[ωB97M-V//r2SCAN+rVV10] non-crystalline SiO2 with 4.1 surface OH groups per square nanometer, reaction O-H* + Ru(tmm)(CO)3 → O-Ru(CO)3(tmm·H)* (Ru(tmm)(CO)3 = tricarbonyl(trimethylenemethane)ruthenium) at a full inhibitor layer of trimethoxy(propyl)silane (bound by Si(nPr)(OMe)3 + H* → SiC5H13O2* + CH4O; 2.8 per nm²), less one molecule per cell,, slab cell with a surface area of 1.45 nm² (remark: not checked against measurements; one patch of a glass that a learned potential made; the slab has a lower form): energy of the adsorbed products relative to the separated reactants = -0.52 eV